Computed values

| formula | symmetry | case | theory | remark | ¹⁷O principal hyperfine coupling constant (smallest in magnitude) [MHz] | ¹⁷O principal hyperfine coupling constant (middle by magnitude) [MHz] | largest-magnitude principal value of the ¹⁷O hyperfine tensor [MHz] | core-polarization contribution to the ¹⁷O isotropic hyperfine coupling constant [MHz] |
|---|---|---|---|---|---|---|---|---|
| hafnon (hafnium silicate) | - | titanium incorporated on the hafnium sublattice, charge -1, spin 1/2, about D2d symmetry, nucleus: O with 1 Si at 1.61 Å, 1 Hf at 2.08 Å and 1 Ti at 2.27 Å, 2.27 Å from the atom with the most spin, mean of 4 alike | HSE06 | - | 1.08 | 1.90 | 2.68 | -0.64 |
| α-aluminum oxide | - | osmium incorporated on the aluminum sublattice, charge +3, spin 1, about C1 symmetry, nucleus: O with 3 Al at 1.92 to 2.13 Å and 1 Os at 1.96 Å, 1.96 Å from the atom with the most spin | HSE06 | - | -3.99 | 5.29 | -11.5 | 5.29 |
| monoclinic zirconium dioxide | P21/c | gallium incorporated on the zirconium sublattice neighboring lanthanum incorporated on the zirconium sublattice, charge -1, spin 1/2, about C1 symmetry, nucleus: O with 1 Ga at 1.93 Å, 1 O at 2.12 Å, 1 Zr at 2.13 Å and 1 La at 2.48 Å, 2.12 Å from the atom with the most spin | HSE06 | this charge is never the stable one | 7.49 | 8.26 | -220 | 65.7 |
| hexagonal germania | - | fluorine incorporated on the oxygen sublattice neighboring hafnium incorporated on the germanium sublattice, charge 0, spin 1/2, about C1 symmetry, nucleus: O with 2 Ge at 1.74 to 1.77 Å, 1.77 Å from the atom with the most spin, the lower in isotropic coupling's size of 2 such | HSE06 | this charge is never the stable one | -50.9 | -51.5 | -83.2 | 7.36 |
| monoclinic HfO2 | P21/c | Sn on Hf's site next to Y on Hf's site, charge +1, spin 1, about C1 symmetry, nucleus: O with 1 Sn at 2.01 Å, 1 Hf at 2.10 Å, 1 O at 2.25 Å and 1 Y at 2.38 Å, 3.02 Å from the atom with the most spin | HSE06 | - | 6.00 | 7.70 | -76.0 | 24.4 |
| sinoite (disilicon dinitride oxide) | - | aluminum incorporated on the silicon sublattice neighboring oxygen on the nitrogen site, charge -1, spin 1/2, about C1 symmetry, nucleus: O with 2 Si at 1.62 to 1.63 Å, 3.54 Å from the atom with the most spin | HSE06 | this charge is never the stable one | -5.71 | -5.73 | -9.81 | 0.77 |
| InGaZnO4 | P2/m | W on In's site next to a vacancy of Ga, Ga and Zn ordered in rows, charge -1, spin 1/2, on the In site with 6 O at a mean 2.19 Å, about C1 symmetry, nucleus: O with 1 W at 1.98 Å, 1 Zn at 2.08 Å and 2 In at 2.22 to 2.23 Å, 1.98 Å from the atom with the most spin | HSE06 | sensitive to the k-mesh | 4.91 | 5.08 | -15.2 | 3.29 |
| quartz (silica) | P3221 | iridium at an interstitial site, charge +2, spin 1/2, about C1 symmetry, nucleus: O with 2 Si at 1.68 to 1.70 Å and 1 Ir at 2.19 Å, 2.19 Å from the atom with the most spin | HSE06 | - | -1.32 | -1.91 | -3.99 | -0.10 |